First-principles data

Task: estimate the r²SCAN result for PdRhSi in F-43m, no. 216.
Answer: modulus of rigidity 67.7 GPa, Young modulus 183 GPa, Poisson's ratio ν 0.35, crystal density 8.92 g/cc, bulk modulus −V(∂P/∂V) 203 GPa and universal anisotropy factor AU 1.4

Task: estimate the r²SCAN result for umbite (K2ZrSi3O9·H2O).
Answer: r2SCAN Eg w/o SOC 5.73 eV